the aqueous cleavage of the Sn-O bond of SnF3-OSn(OH)3 (a cluster model of SnO2) by F⁻, 3 further explicit waters, etchant at 1 mol/L, a path on which the metal first binds the new group by B3LYP-D4/C-PCM (remark: this method missed its lab check; rough, as its top isn't a saddle; the metal has fewer neighbors than in many solids, so may react far more easily than its film; the metal may hold too few waters; ωB97M-V's barriers on metals are below measured ones; forms with a further bridge, which can be much lower, were left out) → ΔG at 25 °C from the lower to the upper of the two points defining the ωB97M-V barrier 83.0 kJ mol⁻¹
OH⁻-mediated Si–O bond scission in the SiO2 model cluster Si(OH)F2-OSiH3 in water, 4 added explicit waters, c(etchant) = 1 mol/L, along the associative path by B3LYP-D4/C-PCM (remark: this method missed its lab check) → ΔG at 25 °C from the lower to the upper of the two points defining the ωB97M-V barrier 53.1 kJ mol⁻¹
Si-O hydrolysis of SiF3-OZr(OH)3 (Zr silicate cluster) aided by H3PO4(aq), 3 added explicit waters, c(etchant) = 1 mol/L, along the associative path by B3LYP-D4/C-PCM (remark: this method missed its lab check; the metal has fewer neighbors than in many solids, so may react far more easily than its film; the metal may hold too few waters; forms with a further bridge, which can be much lower, were left out) → ΔG at 25 °C from the lower to the upper of the two points defining the ωB97M-V barrier 62.3 kJ mol⁻¹
aqueous cleavage of the Si-B bond of SiF3-BH3⁻ (a cluster model of boron-doped silicon) by water, +3 explicit H2O, pure H2O, associative by B3LYP-D4/C-PCM (remark: this method missed its lab check) → ΔG at 25 °C from the lower to the upper of the two points defining the ωB97M-V barrier 131.4 kJ mol⁻¹
the aqueous cleavage of the Si-N bond of Si(NH2)2(OH)-N(SiH3)2 (a cluster model of silicon nitride) by H3PO4 with H3O⁺, 3 further explicit waters, etchant at 1 mol/L, its parts already together, associative path by B3LYP-D4/C-PCM (remark: this method missed its lab check; probably overstates the barrier, as another protonated group would leave first; ωB97M-V's Si-N barriers are far below those from measured etch rates) → ΔG at 25 °C from the lower to the upper of the two points defining the ωB97M-V barrier 63.6 kJ mol⁻¹
aqueous cleavage of the Si-C bond of Si(OH)3-CH2F (a cluster model of a low-k film, as made or after a plasma) by water, +3 explicit H2O, pure H2O, associative by B3LYP-D4/C-PCM (remark: this method missed its lab check) → ΔG at 25 °C from the lower to the upper of the two points defining the ωB97M-V barrier 184.2 kJ mol⁻¹
acetic acid-induced Sn–O scission in Sn(OH)3-OSn(OH)3 (a cluster mimicking SnO2) in aqueous medium, extra explicit waters: 3, etchant: 1 M, path: new group binds to the metal first by B3LYP-D4/C-PCM (remark: this method missed its lab check; the metal has fewer neighbors than in many solids, so may react far more easily than its film; the metal may hold too few waters; ωB97M-V's barriers on metals are below measured ones; forms with a further bridge, which can be much lower, were left out) → ΔG at 25 °C from the lower to the upper of the two points defining the ωB97M-V barrier 40.9 kJ mol⁻¹
breaking of the Si-N bond by OH⁻(aq) in SiN_x modeled as the cluster Si(OH)3-NHSiH3, no added explicit water, 1 mol L⁻¹ etchant, associative reaction path by B3LYP-D4/C-PCM (remark: this method missed its lab check; with so few waters the barrier may be far off; ωB97M-V's Si-N barriers are far below those from measured etch rates) → ΔG at 25 °C from the lower to the upper of the two points defining the ωB97M-V barrier 92.7 kJ mol⁻¹
H3PO4-mediated Si–O bond hydrolysis in Si(OSiH3)2Cl–OSiH3 (SiO2 cluster model) in water, 3 added explicit waters, c(etchant) = 1 mol/L, along the associative path by B3LYP-D4/C-PCM (remark: this method missed its lab check; a structure keeps a stray imaginary mode) → ΔG at 25 °C from the lower to the upper of the two points defining the ωB97M-V barrier 74.3 kJ mol⁻¹
neutral aqueous hydrolysis of Si(OH)2F–OSi(OH)3 (a cluster mimicking SiO2) at the Si–O bond, +4 explicit H2O, pure H2O, associative by B3LYP-D4/C-PCM (remark: this method missed its lab check) → ΔG at 25 °C from the lower to the upper of the two points defining the ωB97M-V barrier 47.6 kJ mol⁻¹
the aqueous cleavage of the Ge-Si bond of Ge(SiH3)2(OH)-SiH3 (a cluster model of SiGe) by HF with H3O⁺, 3 further explicit waters, etchant at 1 mol/L, its parts already together, direct path with no adduct by B3LYP-D4/C-PCM (remark: this method missed its lab check; ωB97M-V's barriers for Ge and SiGe are far above those from measured etch rates) → ΔG at 25 °C from the lower to the upper of the two points defining the ωB97M-V barrier 164.8 kJ mol⁻¹
Si–Ge bond cleavage in Si(GeH3)3-GeH3 (SiGe cluster model) by OH⁻ and N(CH3)4⁺ in aqueous solution, 1 M pre-complexed etchant, +3 explicit H2O, associative route by B3LYP-D4/C-PCM (remark: this method missed its lab check; ωB97M-V's barriers for Ge and SiGe are far above those from measured etch rates) → ΔG at 25 °C from the lower to the upper of the two points defining the ωB97M-V barrier 61.7 kJ mol⁻¹
the aqueous cleavage of the Si-Sb bond of SiF3-SbH2 (a cluster model of antimony-doped silicon) by water, 3 further explicit waters, in pure water, associative path by B3LYP-D4/C-PCM (remark: this method missed its lab check) → ΔG at 25 °C from the lower to the upper of the two points defining the ωB97M-V barrier 67.8 kJ mol⁻¹
Si–O bond cleavage in Si(OH)2F-OSi(OH)3 (a cluster model of SiO2) by H3PO4 together with H3O⁺ in aqueous solution, 1 M pre-complexed etchant, +3 explicit H2O, associative route by B3LYP-D4/C-PCM (remark: this method missed its lab check) → ΔG at 25 °C from the lower to the upper of the two points defining the ωB97M-V barrier 48.7 kJ mol⁻¹
the aqueous cleavage of the Hf-O bond of Hf(OH)3-OHf(OH)3 (a cluster model of HfO2) by HF2⁻, 4 further explicit waters, etchant at 1 mol/L, a path on which the metal first binds the new group by B3LYP-D4/C-PCM (remark: this method missed its lab check; the metal has fewer neighbors than in many solids, so may react far more easily than its film; the metal may hold too few waters; ωB97M-V's barriers on metals are below measured ones; forms with a further bridge, which can be much lower, were left out) → ΔG at 25 °C from the lower to the upper of the two points defining the ωB97M-V barrier 58.4 kJ mol⁻¹
aqueous-phase scission of the gallium–oxygen bond in GaCl2(H2O)-OGa(OH)2(H2O) (a molecular model for Ga2O3) by HF, extra explicit waters: 3, etchant: 1 M, path: new group binds to the metal first by B3LYP-D4/C-PCM (remark: this method missed its lab check; the metal has fewer neighbors than in many solids, so may react far more easily than its film; the metal may hold too few waters; ωB97M-V's barriers on metals are below measured ones; forms with a further bridge, which can be much lower, were left out) → ΔG at 25 °C from the lower to the upper of the two points defining the ωB97M-V barrier 36.0 kJ mol⁻¹
NH3-assisted hydrolysis of the Si–N bond in the silicon nitride cluster model Si(NH2)(OH)2-NH2 in aqueous solution, 3 added explicit waters, c(etchant) = 1 mol/L, along the associative path by B3LYP-D4/C-PCM (remark: this method missed its lab check; ωB97M-V's Si-N barriers are far below those from measured etch rates) → ΔG at 25 °C from the lower to the upper of the two points defining the ωB97M-V barrier 51.9 kJ mol⁻¹
aqueous-phase scission of the silicon–oxygen bond in SiF3-OSi(OH)3 (a molecular model for SiO2) by H3PO4, 1 extra explicit H2O, 1 M etchant, associative mechanism by B3LYP-D4/C-PCM (remark: this method missed its lab check) → ΔG at 25 °C from the lower to the upper of the two points defining the ωB97M-V barrier 43.4 kJ mol⁻¹
aqueous cleavage of the Si-N bond of Si(OSiH3)3-NHSiH3 (a cluster model of silicon oxynitride) by HO2⁻ (keeping its O-O bond), 3 added explicit waters, c(etchant) = 1 mol/L, along the associative path by B3LYP-D4/C-PCM (remark: this method missed its lab check; ωB97M-V's Si-N barriers are far below those from measured etch rates) → ΔG at 25 °C from the lower to the upper of the two points defining the ωB97M-V barrier 38.1 kJ mol⁻¹
H2F3⁻ attack on cluster-modeled low-k organosilicate (Si(CH3)2(OH)-OSiH3) in water with Si-O bond rupture, 3 added explicit waters, c(etchant) = 1 mol/L, along the associative path by B3LYP-D4/C-PCM (remark: this method missed its lab check) → ΔG at 25 °C from the lower to the upper of the two points defining the ωB97M-V barrier 80.8 kJ mol⁻¹
the aqueous oxidation of the Al-P bond of AlCl2(H2O)-PH2 (a cluster model of AlP) by H2O2, 3 further explicit waters, etchant at 1 mol/L, multistep oxidation by B3LYP-D4/C-PCM (remark: this method missed its lab check; the metal has fewer neighbors than in many solids, so may react far more easily than its film; the metal may hold too few waters; ωB97M-V's barriers on metals are below measured ones) → ΔG at 25 °C from the lower to the upper of the two points defining the ωB97M-V barrier 54.9 kJ mol⁻¹
Si-O hydrolysis in Si(NH2)3-OSiH3 (SiON cluster model, aqueous, NH3-assisted), 3 added explicit waters, c(etchant) = 1 mol/L, along the associative path by B3LYP-D4/C-PCM (remark: this method missed its lab check; probably overstates the barrier, as another protonated group would leave first) → ΔG at 25 °C from the lower to the upper of the two points defining the ωB97M-V barrier 71.8 kJ mol⁻¹